{"formula": "CTe2 (carbon ditelluride)", "sg": "P4_2/mnm", "case": "at 2 GPa", "xc": "r2SCAN+rVV10", "remark": "doubtful", "hole effective mass mh* harmonically averaged over directions [mₑ]": 0.347}
{"formula": "AuBa2BrO2", "sg": "R-3m", "xc": "HSE06", "theoretical bandgap [eV]": 3.60}
{"formula": "Ge2In2Te7", "sg": "Fd-3m", "xc": "GAM", "density of states N(E) averaged over approximately EF ± 0.4 eV [states/eV per atom]": 0.840}
{"formula": "C2H8FN4O4P", "sg": "Cc", "xc": "r2SCAN+D3(BJ)", "theoretical bandgap [eV]": 5.58}
{"formula": "HfTaGe", "sg": "I4/mmm", "xc": "PET-OMat-S (machine-learned potential)", "ΔEf [eV/atom]": -0.57}
{"formula": "Cd2SSe2Zn", "sg": "Cmc2_1", "case": "+1.2% uniaxial strain along [100]", "xc": "HSE06", "cell length a [Å]": 12.75, "b lattice parameter [Å]": 7.185, "cell length c [Å]": 6.748, "crystallographic density Dx [g/cc]": 5.158, "average nearest-neighbor distance [Å]": 2.466, "shortest center-to-vertex distance in the Se coordination polyhedron [Å]": 2.480}
{"formula": "C2N2 (ethanedinitrile)", "sg": "Pbca", "case": "+1% biaxial strain in the (001) plane", "xc": "LDA", "theoretical bandgap [eV]": 4.76}
{"formula": "Nb2Mo2CN3", "sg": "P3m1", "xc": "BLYP", "density of states N(E) averaged over approximately EF ± 0.2 eV [states/eV per atom]": 0.424}
{"formula": "Sc4Ni", "sg": "I4/m", "xc": "r2SCAN", "volume per atom [Å³/atom]": 21.2}
{"formula": "Cu4CdHgBr8", "sg": "Amm2", "xc": "PBEsol", "volume per atom [Å³/atom]": 26.3}
{"formula": "Sc4InC2Pb", "sg": "P-6m2", "xc": "PET-OMAD-S (machine-learned potential)", "elastic stiffness c44 [GPa]": 35.01, "νH": 0.251, "longitudinal wave velocity of the polycrystalline aggregate [km s⁻¹]": 4.858, "polycrystalline shear wave velocity [km s⁻¹]": 2.803, "Debye temperature (elastic) [K]": 351.8}
{"formula": "Ge4Ir2NiPt", "sg": "Pm", "xc": "r2SCAN", "mean bond length between the Ir site and its 10 nearest neighbours [Å]": 2.684}